Computed values

Formula, Case, Functional, Remark, Pd-105 anisotropic hf coupling b (A_parallel = a_iso + 2b) [MHz]
monoclinic hafnium oxide, "Pd_Hf defect, charge -1, spin 1/2, about C1 symmetry, nucleus: Pd with 6 O at 1.97 to 2.24 Å, part of the defect and with the most spin", r2SCAN on HSE06 geometries, "transition-metal guests' couplings missed their lab check; the orbital term is left out, and may be large", -34.6